Formula; Symmetry; Case; Functional; Remark; ²⁷Al Fermi contact coupling A_iso [MHz]; Axial part b of the aluminum-27 hyperfine interaction (A∥ = A_iso + 2b) [MHz]
theta-Al2O3; C2/m; Mg on Al's site next to Mg on Al's site, charge 0, spin 1, on the Al site with 6 O at a mean 1.93 Å and the Al site with 6 O at a mean 1.93 Å, about Ci symmetry, nucleus: Al with 6 O at 1.87 to 1.96 Å, 1.96 Å from the atom with the most spin, mean of 2 alike; DD-PBE0 on HSE06 geometries; the isotropic part lacks core polarization; -7.76; 0.58
wurtzite AlN; P6_3mc, #186; Hf on the Al site neighboring Zr on the Al site, charge 0, spin 1, about Cs symmetry, nucleus: Al with 4 N at 1.82 to 1.90 Å, 3.22 Å from the atom with the most spin, mean of 2 alike; DD-PBE0 on HSE06 geometries; "the ground state is unsure; the isotropic part lacks core polarization"; 15.0; 1.00